Simulation summary

| formula | system | functional | remark | nuclear quadrupole coupling constant C_Q of ¹⁷O [MHz] |
|---|---|---|---|---|
| a-InGaZnO4 model prepared by cooling at 3 K/ps | O atom (bonded to 1 In, 2 Ga and 1 Zn at 1.84 to 2.34 Å), quenched sample no. 7, free of defects | r2SCAN with semicore states | such values missed their lab check; a learned potential made the glass | 4.23 |